HISS predicts that an O vacancy in amorphous InGaZnO4 (cooled at 3 K/ps) (remark: a learned potential made the glass; not checked against measurements) has a site-to-site spread (SD) of the lowest single-jump vacancy barrier, q = +2 of 0.47 eV.
r2SCAN+rVV10 gives the reaction Ru(EtCp)(dmpd) → C14H19Ru* + H* (by C-H scission; Ru(EtCp)(dmpd) = (2,4-dimethylpentadienyl)(ethylcyclopentadienyl)ruthenium) at a full inhibitor layer of trimethoxy(propyl)silane (bound by Si(nPr)(OMe)3 → SiC6H15O3* + ½ H2; 1.9 per nm²) on bare Ru(0001) (1.57 nm² cell) (remark: an unconfirmed saddle) a reacting C···H separation at the transition state of 1.84 Å, a reacting H···Ru separation at the transition state of 1.82 Å and a reacting C···Ru separation at the transition state of 2.82 Å.
r2SCAN+rVV10 gives MeNHNH2 adsorbed on α-cristobalite SiO2(101) with 4.9 single silanols per nm² (coverage 0.61 per nm², intact) a surface preparation energy (distortion to the adsorption geometry) of 0.33 eV, an adsorbate strain energy (distortion/interaction analysis) of 0.03 eV, an interaction energy between the distorted adsorbate and distorted surface of -1.37 eV and a nonlocal dispersion contribution to the adsorption energy of -0.18 eV.
rev-vdW-DF2 gives the band of the Si-H stretch of SiH bonded to three Si (2 modes per cell) at the reacting site before the step AsH3(g) → AsH2* + H* (at two bonded surface atoms (bare Si and bare Si)) on Si(110) slab with H atoms on the remaining surface sites (lateral cell size 1.3 nm²) (remark: not checked against measurements) an infrared intensity per cell for polarization perpendicular to the surface of 20 km/mol.
RPBE//rev-vdW-DF2 gives atomic F on I-precovered Mo(110) (6.2 I/nm²) (simulation cell of 1.12 nm² in the surface plane) (remark: the same calculation in rev-vdW-DF2 missed its lab check on clean surfaces) an E_ads (negative if bound) of -4.25 eV and a ΔΔE_ads vs. clean surface (positive = weaker binding) of 0.37 eV.
rev-vdW-DF2 predicts that the band of the antisymmetric Si-C stretch of CH3 bonded to Si (mixed with the rock of CH3 bonded to Si; one mode per cell) at the reacting site after the step O-H* + SiMe3(NMe2) → O-SiMe3* + HNMe2 on OH-terminated monoclinic HfO₂(001) (7.6 bridging OH nm⁻²) (lateral cell size 1.1 nm²) (remark: not checked against measurements; the product may have lower forms) has an infrared intensity per cell for polarization perpendicular to the surface of 0.0 km/mol.
ωB97M-V//r2SCAN+rVV10 predicts that TiF₄ adsorbed on the hydroxylated α-Al₂O₃ (0001) surface (15.3 bridging OH nm⁻²) (undissociated, 0.73 molecules/nm²) (remark: not checked against measurements) has an adsorption energy E_ads (negative = exothermic) of -1.18 eV.
rev-vdW-DF2 gives the reaction NiCl* → Ni* + Cl* on Ni-terminated δ-Ni2Si(100) (axes b < a < c) (remark: this method missed its lab check) an energy barrier for the surface reaction from the adsorbed initial state of 0.25 eV.
transition-state theory on optB88-vdW//r2SCAN+rVV10 predicts that the reaction [C3H8N]* + Hf(NMe2)4 → NMe2* + [C3H8N]Hf(NMe2)3* (Hf(NMe2)4 = tetrakis(dimethylamido)hafnium) at a full inhibitor layer of trimethylamine (bound by NMe3 → C3H8N* + ½ H2; 3.4 per nm²), less one molecule per cell, on bare W(110) (1.48 nm² cell, gas at 10 Pa) (remark: not checked against measurements; an unconfirmed saddle; with estimated vibrations) has a log k (base 10, k in s⁻¹) for the surface reaction from the adsorbed state at 250 °C of -7.6.